compound; system; method; remark; result
clean ruthenium (0001) surface; "reaction HfCl4 → HfCl3* + Cl* at a full inhibitor layer of thiophene (bound by thiophene → C4H4S*; 2.5 per nm²), 1.57 nm² supercell"; optB88-vdW//r2SCAN+rVV10; "not checked against measurements; an unconfirmed saddle"; "transition-state energy relative to the separated reactants -0.66 eV; surface reaction barrier starting from the adsorbed state 0.30 eV; transition-state energy difference between the inhibited and uninhibited surfaces (inhibited − uninhibited, each at its best site) 1.59 eV"
amorphous Si3N4 with 4.3 NH2 and 4.3 NH per nm²; "reaction N-H* + HfCpCl3 → N-Hf(C5H5)Cl2* + HCl (HfCpCl3 = trichloro(cyclopentadienyl)hafnium) at a full inhibitor layer of acetic acid (bound by AcOH + NH2* → C2H3O2* + NH3; 4.3 per nm²), 1.16 nm² cell"; HSE06-D3(BJ)//r2SCAN+rVV10; "not checked against measurements; its edge-sharing tetrahedra may be unusually reactive; one patch of a glass that a learned potential made; the slab has a lower form"; "transition-state energy relative to the separated reactants 0.81 eV; surface reaction barrier starting from the adsorbed state 1.85 eV; transition-state energy difference between the inhibited and uninhibited surfaces (inhibited − uninhibited, each at its best site) 1.69 eV; ΔE, separated reactants → separated products 0.32 eV"
amorphous SiO2 with 4.1 OH per nm²; "reaction [C2F3O2]* + MoO2Cl2 → Cl* + [C2F3O2]MoO2Cl at a full inhibitor layer of CF3COOH (bound by CF3COOH + OH* → C2O2F3* + H2O; 3.4 per nm²), less one molecule per cell,, 1.45 nm² cell"; r2SCAN+rVV10; "not checked against measurements; an unconfirmed saddle; one patch of a glass that a learned potential made; the slab has a lower form"; "transition-state energy relative to the separated reactants 0.80 eV; surface reaction barrier starting from the adsorbed state 1.54 eV"
clean copper (111) surface; "reaction HfCp(NMe2)3 → C11H22HfN3* + H* (by C-H scission; HfCp(NMe2)3 = (cyclopentadienyl)tris(dimethylamido)hafnium) at a full inhibitor layer of benzotriazole (bound by benzotriazole → C6H4N3* + ½ H2; 4.7 per nm²), less one molecule per cell,, 1.48 nm² supercell"; r2SCAN+rVV10; "not checked against measurements; the inhibitors move aside, over an unknown barrier"; "transition-state energy relative to the separated reactants 1.47 eV; surface reaction barrier starting from the adsorbed state 2.30 eV; transition-state energy difference between the inhibited and uninhibited surfaces (inhibited − uninhibited, each at its best site) 2.11 eV"
amorphous Ta2O5 with 4.7 OH/nm²; "reaction O-[C3H9Si]* + MoCl5 → O-MoCl4* + [C3H9Si]Cl at a full inhibitor layer of (dimethylamino)trimethylsilane (bound by SiMe3(NMe2) + H* → SiC3H9* + C2H7N; 3.9 per nm²), 1.27 nm² supercell"; HSE06-D3(BJ)//r2SCAN+rVV10; "not checked against measurements; a higher saddle may lie on the way; an unconfirmed saddle; one patch of a glass that a learned potential made; other bonds change too; the slab has a lower form"; "transition-state energy relative to the separated reactants 2.05 eV; surface reaction barrier starting from the adsorbed state 2.70 eV"
amorphous Al2O3 with 7.2 OH/nm²; reaction SiMe2(nOct)(NMe2) → SiMe2(nOct)* + NMe2* (SiMe2(nOct)(NMe2) = (dimethylamino)dimethyl(octyl)silane), 2.22 nm² supercell; ωB97M-V//r2SCAN+rVV10; "r2SCAN+rVV10 missed its lab check on barriers; a lower path may exist; one patch of a glass that a learned potential made; the slab has a lower form"; transition-state energy relative to the separated reactants 0.43 eV
amorphous WO3 with 4.1 OH/nm² (model of the native oxide on W); "reaction O-H* + HfCl4 → O-HfCl3* + HCl at a full inhibitor layer of acetic acid (bound by AcOH + OH* → C2H3O2* + H2O; 3.4 per nm²), 1.46 nm² supercell"; r2SCAN+rVV10; "not checked against measurements; from a constrained structure, not a true saddle; one patch of a glass that a learned potential made"; "transition-state energy relative to the separated reactants 0.24 eV; surface reaction barrier starting from the adsorbed state 1.68 eV; transition-state energy difference between the inhibited and uninhibited surfaces (inhibited − uninhibited, each at its best site) 1.06 eV"
model Ru native oxide: disordered RuO2 overlayer on Ru(0001), 3.8 OH per nm²; "reaction O-H* + Hf(NMe2)4 → O-Hf(NMe2)3* + HNMe2 (Hf(NMe2)4 = tetrakis(dimethylamido)hafnium) at a full inhibitor layer of aniline (bound by aniline + OH* → C6H6N* + H2O; 3.8 per nm²), less one molecule per cell,, 1.57 nm² supercell"; optB88-vdW//r2SCAN+rVV10; "not checked against measurements; its electronic state is in doubt; one patch of a glass that a learned potential made; the top may be a constrained point on the way into the layer"; "transition-state energy relative to the separated reactants -0.67 eV; transition-state energy difference between the inhibited and uninhibited surfaces (inhibited − uninhibited, each at its best site) 2.55 eV"